First-principles data

## TaMo3S4Se4, Te substitutional on S (TeS) (site 2 of 4) in a sheet, site fraction 1/12
r2SCAN+SOC results
density of states within about 0.4 eV of the Fermi level: 0.313 states/eV per atom

## orthorhombic HfNiSi3 in No. 65, (100) surface plane, slab thickness = 7.7 Å
r2SCAN+rVV10+SOC results
calculated band gap: 0.0 eV

## monoclinic PdPt2NiS8 in No. 12
rev-vdW-DF2 results
formation energy: -0.4 eV per atom

## NbNi2Al5 in I4/mmm, (100) surface, 3.9 Å film
HSE06 hybrid DFT results
density of states within about 0.2 eV of the Fermi level: 0.320 states/eV per atom

## hexagonal U2RhSi3 in No. 191
HSE06 hybrid DFT results
density of states within about 0.4 eV of the Fermi level: 0.397 states/eV per atom
spin polarisation near the Fermi level: 18.12 %
largest spin moment on one atom: 2.135 μB

## cubic MgYAgCu in No. 216, neutral Ag vacancy (VAg), 32 atoms per supercell
HSE06 hybrid DFT results
density of states within about 0.4 eV of the Fermi level: 0.585 states/eV per atom

## rhombohedral YScSb2 in No. 166, Lu substitutional on Y (LuY), site fraction 1/7
r2SCAN meta-GGA results
lattice constant a: 4.271 Å
lattice constant c: 20.89 Å
mean distance from the doped site to its 6 nearest neighbours: 3.046 Å
change in volume per atom: -0.492 %

## HfTi3Ge2 in Fmm2
rev-vdW-DF2 results
density of states within about 0.4 eV of the Fermi level: 0.955 states/eV per atom

## trigonal RaCd2Sb2 in No. 164, (10-11) surface plane, slab thickness = 11.1 Å
HISS+SOC results
electron affinity: 2.8 eV

## tetragonal Bi2O2Te in No. 139, Cu substitutional on Bi (CuBi), site fraction 1/10
DFT (PBEsol) results
density of states within about 0.4 eV of the Fermi level: 0.213 states/eV per atom
spin polarisation near the Fermi level: -13.24 %
net spin moment of the cell: 0.955 μB
largest spin moment on one atom: 0.521 μB

## orthorhombic Sc2GaAl2N5 in No. 22
HSE06 hybrid DFT results
calculated band gap: 3.3 eV

## ZnAl3, film with its surfaces parallel to the (110) planes, around 8 Å thick, {100} surface in the parent cubic setting, substitutional Ga on the outermost Al sites
HSE06 hybrid DFT results
work function: 4.5 eV

## trigonal CrRhAs in No. 157, Mo substitutional on Cr (MoCr), site fraction 1/9
r2SCAN meta-GGA results
remark: not the ground state
density of states within about 0.4 eV of the Fermi level: 0.561 states/eV per atom
spin polarisation near the Fermi level: 24.92 %
net spin moment of the cell: 29.85 μB
largest spin moment on one atom: 3.659 μB

## trigonal Nb2WSe2Te4 in No. 156, neutral W-on-Te antisite (WTe) (site 4 of 4), 36-atom supercell, referenced to the pure elements
rVV10 results
formation energy: 3.1 eV

## tetragonal W3RuIr2 in No. 123, (101) surface plane, slab thickness = 10.7 Å
HSE06 hybrid DFT results
density of states within about 0.2 eV of the Fermi level: 0.631 states/eV per atom

## monoclinic Cd2TaNbO7 in No. 8
r2SCAN meta-GGA results
density: 5.933 g/cm³
mean distance to the nearest neighbour: 1.930 Å
lattice constant a: 6.788 Å
lattice constant b: 9.371 Å
lattice constant c: 5.467 Å
β of the conventional cell: 100.6 °

## cubic RbCdF3 in No. 221, Ag substitutional on Cd (AgCd), site fraction 1/7
DFT (PBEsol) results
net spin moment of the cell: 1 μB
largest spin moment on one atom: 0.513 μB

## RbGaF3 in P-1
DFT (PBEsol) results
remark: without LO-TO splitting
highest zone-center phonon: 569 cm⁻¹

## V3WRu2 in Cmmm
r2SCAN+SOC results
volume: 14 Å³ per atom

## orthorhombic Al5NP3As in No. 44, (100) surface plane, slab thickness = 7.5 Å
r2SCAN meta-GGA results
ionization energy: 5.4 eV

## CrMnAl2 in P4mm, (110) surface, 6.1 Å film
DFT (PBEsol) results
work function: 4.6 eV

## tetragonal La2Pd3AgP4 in No. 115, neutral Pd vacancy (VPd) (4-fold site), 40 atoms per supercell
r2SCAN meta-GGA results
density of states within about 0.4 eV of the Fermi level: 0.316 states/eV per atom

## monoclinic W3MoS2Se6 in No. 8
HSE12s results
calculated widest gap near the Fermi level: 1.371 eV
calculated gap between filled and empty levels: 1.371 eV

## monoclinic ordered Ga0.125Al0.875Sb in No. 8, neutral Sb vacancy (VSb) (site 4 of 8), 32-atom supercell, referenced to the pure elements
r2SCAN+D3(BJ) results
formation energy: 3.6 eV